First-principles data

At the r2SCAN+U level, vanadium oxydifluoride (VOF₂) (space group #9) shows a spontaneous magnetization of 0.078 T.
At the DFT (r2SCAN) level, Co₃Sc₂Zn (space group #166) shows a spontaneous magnetization of 0.51 T and a degree of spin polarisation at the Fermi energy of 5 %.
According to r2SCAN+U, Li₆NpO₆Rb (space group #166) has a spontaneous magnetization of 0.15 T.
At the DFT (r2SCAN) level, AmCs₂F₈ (space group #139) shows a spontaneous magnetization of 0.13 T.